Computed values

Task: estimate the rev-vdW-DF2 result for the band of the rock of CH3 bonded to Al (the lower in wavenumber of 2 such; 2 modes per cell) at the reacting site after the step Hf-O-H* + AlMe3 → Hf-O-AlMe2* + CH4 (earlier: HfCl4 binds at O-H and loses Cl as HCl, then H2O replaces the grafted group's Cl with OH, releasing HCl (three times)) on (101)-oriented alpha-cristobalite SiO2 with 4.9 Q3 Si-OH surface sites per nm² (simulation cell of 1.6 nm²) (remark: not checked against measurements; the product may have lower forms).
Answer: infrared intensity (per cell, field normal to the surface) 3.9 km/mol

Task: estimate the GGA-PBEsol result for the band of the symmetric Ti-O stretch of O bonded to three Ru and Ti (mixed with the Ru-O stretch of O bonded to three Ru and Ti; one mode per cell) at the reacting site after the step Ti(NMe2)4 → Ti(NMe2)3* + NMe2* on Ru(0001), with a quarter layer of O in hcp hollows (2×2) (simulation cell of 1.0 nm²) (remark: not checked against measurements; the product may have lower forms).
Answer: infrared intensity (per cell, field normal to the surface) 13 km/mol

Q: What does r2SCAN+rVV10 give for the band of the Si-H stretch of SiH bonded to three Si (2 modes per cell) at the reacting site after the step Ga(CH3)3(g) → Ga(CH3)2* + CH3* (at two bonded surface atoms (bare Si and bare Si)) on Si(110) covered with hydrogen except at the reacting site (simulation cell of 1.3 nm²) (remark: not checked against measurements; the product may have lower forms)?
A: The infrared intensity (per cell, field normal to the surface) is 20 km/mol.

Q: What does GGA-PBEsol give for the band of the symmetric C-H stretch of CH3 bonded to N (one mode per cell) at the reacting site after the step SiMe3(NMe2) → SiMe3* + NMe2* on pristine β-Si3N4(0001) (simulation cell of 1.5 nm²) (remark: not checked against measurements; the product may have lower forms)?
A: The infrared intensity (per cell, field normal to the surface) is 53 km/mol.